Calculated properties

Compound, System, Method, Result
"reactant-side complex (gas-phase ligand exchange, AlF3 + Al(CH3)2Cl → AlClF2 + Al(CH3)2F)", singlet spin state, ωB97X-D3(BJ), relative entropy at 298 K and 1 bar (vs. separated reactants) -172.8 J/(mol K); Al–Al distance (additional bond between the reactants) 2.65 Å; Al–Al Mayer bond order (additional bond between the reactants) 0.14; aluminum–carbon interatomic distance for the additional bond joining the reactants 2.06 Å; Mayer bond order of the additional Al–C bond between the two reactants 0.68; q_Hirshfeld (first reactant fragment) -0.14 e
reactant complex of the gas-phase reaction HfCpCl3 + SiH3NHSiH3 → Hf(N(SiH3)2)CpCl2 + HCl, singlet; second reactant: a molecular model of an imide bridge; surface modeled: silicon nitride, ωB97X-D3(BJ), relative entropy at 298 K and 1 bar (vs. separated reactants) -214.0 J/(mol K); q_Hirshfeld (first reactant fragment) -0.05 e
MoO2Cl2···NH3 reactant complex on the gas-phase addition pathway to MoO(NH2)(OH)Cl2, singlet spin state, ωB97X-D3(BJ), relative entropy at 298 K and 1 bar (vs. separated reactants) -143.4 J/(mol K); q_Hirshfeld (first reactant fragment) -0.27 e
encounter complex of Al(CH3)3 and Si(O)(OSiH3)2 on the gas-phase pathway to Al(OSi(CH3)(OSiH3)2)(CH3)2, "singlet; second reactant: a molecular model of a silanone, which is an Si=O; surface modeled: silica", ωB97X-D3(BJ), relative entropy at 298 K and 1 bar (vs. separated reactants) -173.9 J/(mol K); aluminum–hydrogen interatomic distance for the additional bond joining the reactants 2.09 Å; Mayer bond order of the additional Al–H bond between the two reactants 0.15; q_Hirshfeld (first reactant fragment) -0.02 e
the product complex of the gas-phase ligand exchange VCl4 + Al(CH3)3 → V(CH3)Cl3 + Al(CH3)2Cl, doublet, ωB97X-D3(BJ), relative entropy at 298 K and 1 bar (vs. separated reactants) -165.9 J/(mol K); chlorine–aluminum interatomic distance for the additional bond joining the reactants 2.30 Å; Mayer bond order of the additional Cl–Al bond between the two reactants 0.57; q_Hirshfeld (first reactant fragment) -0.08 e; excess of spin-up over spin-down electrons on the first reactant's atoms 1.08
gas-phase adduct of TaBr5 with HCOOH preceding protonolysis to Ta(HCOO)Br4 and HBr, singlet spin state, ωB97X-D3(BJ), relative entropy at 298 K and 1 bar (vs. separated reactants) -159.2 J/(mol K); q_Hirshfeld (first reactant fragment) -0.20 e
the reactant complex of the gas-phase oxidative addition RuCl2(CO)2 + Si2H6 → Ru(SiH3)2Cl2(CO)2, singlet, ωB97X-D3(BJ), relative entropy at 298 K and 1 bar (vs. separated reactants) -172.7 J/(mol K); ruthenium–hydrogen interatomic distance for the additional bond joining the reactants 1.87 Å; Mayer bond order of the additional Ru–H bond between the two reactants 0.23; q_Hirshfeld (first reactant fragment) -0.19 e
complex formed by TaCl5 and SiH3N(CH3)2 in the gas phase before they exchange ligands to produce Ta(N(CH3)2)Cl4 and SiH3Cl, singlet spin state, ωB97X-D3(BJ), relative entropy at 298 K and 1 bar (vs. separated reactants) -197.1 J/(mol K); q_Hirshfeld (first reactant fragment) -0.15 e
the reactant complex of the gas-phase protolysis HfF4 + HCOOH → Hf(HCOO)F3 + HF, singlet, ωB97X-D3(BJ), relative entropy at 298 K and 1 bar (vs. separated reactants) -152.7 J/(mol K); q_Hirshfeld (first reactant fragment) -0.18 e
reactant complex of the gas-phase reaction Hf(CH3O)3Cp + Si(OH)(CH3)(OSiH3)2 → Hf(OSi(CH3)(OSiH3)2)(CH3O)2Cp + CH3OH, singlet; second reactant: a molecular model of a silanol beside a methyl; surface modeled: a low-k organosilicate, ωB97X-D3(BJ), relative entropy at 298 K and 1 bar (vs. separated reactants) -257.5 J/(mol K); q_Hirshfeld (first reactant fragment) -0.03 e
reactant complex for gas-phase oxidative addition of HI to RhCl(PF3)2 to give RhHClI(PF3)2, singlet spin state, ωB97X-D3(BJ), relative entropy at 298 K and 1 bar (vs. separated reactants) -145.5 J/(mol K); q_Hirshfeld (first reactant fragment) -0.24 e
MoI3···HI product complex formed by gas-phase abstraction from MoI4 by atomic hydrogen, multiplicity = 4, ωB97X-D3(BJ), relative entropy at 298 K and 1 bar (vs. separated reactants) -66.7 J/(mol K); q_Hirshfeld (first reactant fragment) -0.08 e; excess of spin-up over spin-down electrons on the first reactant's atoms 3.00